| Formula | Symmetry | System | Functional | Remark | Result |
|---|---|---|---|---|---|
| hexagonal GST-124 | - | neutral V_Ge center, 28-atom supercell, referenced to the pure elements | SevenNet-l3i5 (machine-learned potential) | - | formation enthalpy 1.10 eV |
| cubic CuZnH3 | Pm-3m | - | RPBE | - | computed electronic band gap 0.00 eV |
| orthorhombic Cd3ZnS2Te2 | Cmm2 | neutral Cd_Te center, 32-atom supercell, referenced to the pure elements | PBE+D4 | doubtful: it includes the strain energy of another functional's geometry | formation enthalpy 2.10 eV |
| HgSbS2Cl | Pnma | - | PBE0@PBE | - | computed electronic band gap 2.55 eV |